DFT results

Formula, Case, Functional, Remark, "W 4f7/2 BE (vs. EF, one-point calibration to experiment) [eV]", Tungsten 4f7/2 core-electron binding energy shift (ΔCEBE) from the same level in the substrate [eV]
adsorbate-free W (110) facet, "surface W atom (bonded to H and 10 W; level with the adsorbate-free surface's top heavy atom; one of 2 alike) beside reacted SiH4 (split into SiH3 (on W) and H (on W)), surface coverage 0.88 nm⁻²", RPBE ΔSCF on r2SCAN+rVV10 geometries, "its lab check passed, but had no case like this; other products may be lower", 31.19, -0.20